Calculated properties

At the r2SCAN meta-GGA level, low-density a-InGaZnO4 (5.24 g/cm³) with interstitial O (at a site where it rests at charge 0 as a peroxide ion, with O bonded to Zn at 2.11 Å, In at 2.21 Å, and O bonded to Ga at 1.90 Å, In at 2.25 Å, Fermi level at the conduction band minimum, against ½O2) (remark: a learned potential made the glass; not checked against measurements, and a related check on crystals missed; one site in one model) shows a defect formation energy E^f[X^q] for q = 0 of 0.74 eV and a defect formation energy E^f[X^q] for q = -2 of -0.95 eV.
According to rev-vdW-DF2, cyclo[C(C(CH3)2)CHCHC(CH3)CHCH](ads) → cyclo[C(C(CH2)(CH3))CHCHC(CH3)CHCH](ads) + H(ads) on Ru(0001) has a transition-state C–H bond length for the bond being broken of 1.52 Å, an absolute value of the transition-state imaginary frequency, frozen slab of 941 cm⁻¹, a net Bader charge of the adsorbate at the transition state of -0.56 e and a ZPE difference between transition state and initial state of -0.15 eV.
At the RPBE//r2SCAN+rVV10 level, the reaction O-H* + HfCl4 → O-HfCl3* + HCl (first ligand exchange) on α-quartz SiO2(10-10) with 7.6 vicinal silanols per nm² (surface supercell of 1.31 nm²) (remark: not checked against measurements) shows a binding energy before reaction (negative if bound) of 0.25 eV, a reaction energy ΔE, separated reactants → separated products of 0.44 eV, a ΔE_rxn from the separated reactants to the separated products, at the most favourable site found of 0.62 eV, an energy of reaction from isolated reactants to adsorbed products, before any product desorbs of 0.78 eV and an E_des of the gaseous product of -0.34 eV.
According to detailed balance with unit sticking on r2SCAN+rVV10//rev-vdW-DF2, H2 on Mo(111) (remark: the same calculation in rev-vdW-DF2 missed its lab check on binding energies) has a lg(k_des/s⁻¹) at T = 200 °C of 11.6, a lg(k_des/s⁻¹) at T = 300 °C of 12.0 and a lg(k_des/s⁻¹) at T = 400 °C of 12.3.
According to RPBE-D3//r2SCAN+rVV10, HNMe2 adsorbed on bare Si(100), with buckled dimers (p(2×2)) (coverage 0.85 per nm², intact) (remark: the same calculation in r2SCAN+rVV10 missed its lab check) has an energy of adsorption, negative when adsorption is favorable of -1.65 eV.
According to scalar-relativistic r2SCAN, a free pair of neutral cobalt and gold atoms (lowest electronic state found, interaction energy divided by the bare nuclear Coulomb repulsion) (remark: not checked against measurements) has a screening function at an interatomic distance of 0.35 Å of 0.0865, a screening function at an interatomic distance of 0.4 Å of 0.0670, a screening function at an interatomic distance of 0.45 Å of 0.0530, a screening function at an interatomic distance of 0.5 Å of 0.0424, a screening function at an interatomic distance of 0.6 Å of 0.0272 and a screening function at an interatomic distance of 0.7 Å of 0.0173.